Computed values

Q: What does r2SCAN give for a pair made of antisite carbon on the silicon sublattice and antisite silicon on the carbon sublattice (C(Si)–Si(C)) in 4H-SiC (lowest-energy configuration for each charge state) (remark: not checked against measurements)?
A: The defect relaxation volume in charge state +1 at E_F = E_VBM is 4.1 Å³, the ΔV_rel (q = +1, E_F = E_C) is 4.5 Å³, the dΔE_f/dε for (001) in-plane biaxial strain (positive in tension), q = +1, ε_F = 0 at the VBM is -99 meV/%, the strain sensitivity of the defect formation energy under [100] uniaxial tensile stress, signed minimum over orientations (q = +1, Fermi level at VBM) is -72 meV/% and the maximum strain derivative of the defect formation energy over orientations, uniaxial tension along [100], charge state +1, Fermi level at the VBM is 24 meV/%.

Q: What does r2SCAN give for a pair made of substitutional titanium on the hafnium site and hydrogen at an interstitial site (Ti(Hf)–H(i)) in HfO2 (hafnium oxide) (Pca21) (lowest-energy configuration for each charge state) (remark: not checked against measurements)?
A: The defect relaxation volume in charge state -2 at E_F = E_VBM is 3.3 Å³ and the ΔV_rel (q = -2, E_F = E_C) is -0.3 Å³.

Task: estimate the DD-r²SCAN result for Zn on Ga's site next to Zn on Ga's site in β-Ga2O3 (C2/m) (in its lowest form at each charge) (remark: not checked against measurements).
Answer: V_rel (q = 0) 8.6 Å³, slope of the defect formation energy versus biaxial strain in the (001) plane (tensile positive) for charge state 0 -226 meV/% and strain coefficient of the formation energy for uniaxial stress along [100], tension positive, charge state q = 0 -129 meV/%